Simulation summary

Crystal	Symmetry	System	Method	Remark	Result
CsCl-type ruthenium monoaluminide	-	(110) surface plane, film thickness 12.6 Å	PW91	-	density of states within about 0.2 eV of the Fermi level 0.929 states/eV per atom
HgS (mercuric sulfide)	P6_3mc	(10-10) surface plane, film thickness 7.2 Å	LDA	-	electron affinity 4.9 eV
ordered In0.5Ga0.5Te	P6_3mc	-	r²SCAN+D3(BJ)	-	volume 33 Å³/atom
Bi1 S3 Sb3 Te3	-	selenium on the tellurium site (SeTe) (site 1 of 3) in a sheet, 1-in-6 replacement	PBE	doubtful	electron affinity 4.2 eV
Ge1 O4 Zr1	P2_1/m	(010) surface plane, film thickness 3.7 Å	MACE-MPA-0 (machine-learned potential)	-	surface energy 0.5 J/m2
Co2 Pt1 Si6	P-3m1	(10-10) surface plane, film thickness 13.2 Å	PW91	doubtful: it includes the strain energy of another functional's geometry	surface energy 1.5 J/m2
ordered Al0.25In0.75P	P-43m	neutral antisite aluminum on the indium sublattice (AlIn), 32-site supercell	r2SCAN	-	mean outward shift of the defect site's first shell of neighbours -0.145 Å; largest shift of a host atom 0.145 Å
Au2 Sr1	P6/mmm	neutral native gold interstitial (Au_i), 36-site supercell	PBE	-	density of states within about 0.4 eV of the Fermi level 0.321 states/eV per atom
In2 Pt3	P6_3/mmc	(0001) surface plane, film thickness 6.9 Å	PBE	doubtful: it includes the strain energy of another functional's geometry	surface energy 0.9 J/m2
cubic dititanium carbide	-	-	SevenNet-0 (machine-learned potential)	-	volume 13 Å³/atom
K2Ag8Te3Se3	Pmm2	La substituting for K (19-fold site), 1 in 4	PET-OMAD-S (machine-learned potential)	-	substitution energy -2.2 eV
Heusler-type trimanganese silicide	-	neutral missing silicon atom (VSi), 32-site supercell	PBEsol	doubtful	density of states within about 0.4 eV of the Fermi level 0.922 states/eV per atom; spin polarisation near the Fermi level 72.53 %; net spin moment of the cell 4.269 μB; largest spin moment on one atom 2.467 μB